DFT results

When rhombohedral Ca₄TiSn₃O₁₂ [R3c] is calculated with r2SCAN, the shear modulus of elasticity is 80 GPa and the modulus of elasticity in tension is 206 GPa. We ran r2SCAN on Li47MoO23N [Pm] and found that its density ρ is 2.35 g/cc, its energy relative to competing phases is 173 meV/atom and its E_coh per atom is 3.84 eV per atom. We ran HSE06 on triclinic Ag₃NbO₄ [P-1] and found that its theoretical minimum direct energy gap is 2.08 eV. When monoclinic Al₂₄SnGe₄TcO₄₈ [P2] is calculated with r2SCAN, the formation energy is -2.9 eV per atom. When monoclinic YSc₂Ge₆SbTe₁₂ [C2/m] is calculated with r2SCAN+rVV10, the formation energy is -0.5 eV per atom. We ran r2SCAN on an orthorhombic BaSiO₃(011) slab [Pnma] and found that its surface energy γ is 0.5 J/m^2. We ran r2SCAN on orthorhombic Co₅Al₃ [Cmmm] and found that its shear modulus of elasticity is 115 GPa and its modulus of elasticity in tension is 287 GPa. When triclinic K₂SbAsF₁₀ [P-1] is calculated with r2SCAN+rVV10, the net magnetization is 0.0 Bohr magnetons per atom. When tetragonal Ba₂SrIn₂O₆ [I4/mmm] is calculated with HSE06, the theoretical E_g is 2.2 eV. When strontium chlorapatite (Sr₅(PO₄)₃Cl) is calculated with an estimate of Eu²⁺'s light (r2SCAN+U ΔSCF and a learned potential's force constants, scaled to measurement), the estimated photon energy of the 5d–4f luminescence of divalent europium is 2.60 eV. We ran r2SCAN on a hexagonal Dy₂O₂S(0001) slab [P6₃/mmc] and found that its surface energy γ is 1.1 J/m^2. When orthorhombic Y₅Si₃N₉ [Cmce] is calculated with HSE06, the theoretical E_g is 3.0 eV. When tetragonal YFe₁₁Ga [P4/nmm] is calculated with r2SCAN, the shear modulus of elasticity is 48 GPa and the modulus of elasticity in tension is 128 GPa. We ran r2SCAN+rVV10 on triclinic Au₂SiS₃ [P-1] and found that its shear modulus of elasticity is 12 GPa and its modulus of elasticity in tension is 31 GPa. When orthorhombic Ti₂TcAl [Pmma] is calculated with PBEsol, the density ρ is 6.08 g/cc, the energy relative to competing phases is 9 meV/atom and the density of states at the Fermi level is 0.35 per eV per atom. When rhombohedral LiZnSnSbO₆ [R3] is calculated with r2SCAN+rVV10, the bulk modulus K is 173 GPa. When orthorhombic ZnSnP₂ [Pmc2₁] is calculated with r2SCAN, the cell volume per atom is 23 A^3/atom. We ran r2SCAN+rVV10 on a tetragonal CaNiSb₂(110) slab [I-42d] (spin-restricted) and found that its work function Φ is 4.0 eV. When orthorhombic SrSnO3 [Pnma] is calculated with DD-r2SCANH with spin-orbit coupling, the theoretical E_g is 4.7 eV. Measurements on it find an optical gap of 3.88 eV (298 K, direct allowed, undoped sample, UV-visible absorption). We ran r2SCAN on trigonal Au₄AlS₂ [P-3] and found that its net magnetization is 0.0 Bohr magnetons per atom. When tetragonal Ca₂LaAl₃Sn₂O₁₂ [I4₁/acd] is calculated with r2SCAN+rVV10, the formation energy is -3.1 eV per atom. We ran r2SCAN on rhombohedral AlTi₂VO₆ [R3] and found that its theoretical E_g is 0.2 eV. We ran r2SCAN+rVV10 on CdZn3O4 [Pmn21] and found that its bulk modulus K is 142 GPa. When NdZnPO [R-3m] is calculated with r2SCAN, the cell volume per atom is 18 A^3/atom.